Simulation summary

- germanium (100)-(2×1) whose dimers each hold one SH and one hydrogen, with all SH on the same side of the row, etch step (*Ge)2(*GeH)Ge(SH) + H2O(g) → (*Ge)2Ge(OH)(SH) + *GeH2 (H2O breaking the Ge-Ge dimer bond), at a site where one Ge atom starts bonded to S at 2.26, Ge at 2.45, Ge at 2.46, Ge at 2.50 Å, 1.28 nm² cell: RPBE//r2SCAN+rVV10 (remark: not checked against measurements) adsorption energy E<sub>ads</sub> prior to reaction, with negative values for exothermic adsorption -0.07 eV, reaction energy relative to the separated reactants 0.67 eV
- SiO<sub>2</sub>(101) (α-cristobalite, 4.9 single silanols/nm²), reaction O-SiH2Me* + H2O → O-SiHMe(OH)* + H2 (co-reactant's ligand exchange; following O-H* + SiH3Me → O-SiH2Me* + H2; the grafted Si is bonded to one O of the surface), 1.63 nm² cell: r2SCAN+rVV10 (remark: not checked against measurements) binding energy of the reactant to the surface (negative if bound) -0.71 eV, overall reaction energy ΔE (isolated reactants → isolated products) -1.46 eV, energy of the adsorbed products relative to the separated reactants, prior to desorption -1.53 eV, ΔE for desorption of the volatile product 0.07 eV
- β-Si3N4(0001) with 6.0 F and 6.0 NH per nm², etch step (*N)2SiF2 + HCl(g) → (*N)SiClF2 + *NH (HCl breaking the Si-N back bond; once the site has reacted with 1 HF; the site also has a dative bond to *NH2), 1.50 nm² cell: r2SCAN+rVV10 (remark: not checked against measurements) adsorption energy ΔE<sub>ads</sub> of the unreacted species (more negative = more strongly bound) -0.36 eV
- Si(110), with one H on each top Si atom, etch step (*Si)(*SiH)2SiI + I2(g) → (*Si)(*SiH)SiI2 + *SiHI (I2 breaking the Si-Si chain bond), 1.25 nm² cell: RPBE//r2SCAN+rVV10 (remark: not checked against measurements) adsorption energy ΔE<sub>ads</sub> of the unreacted species (more negative = more strongly bound) -0.02 eV, product energy relative to the separated reactants 2.51 eV, E(product) − E(separated reactants) at the best site found 1.87 eV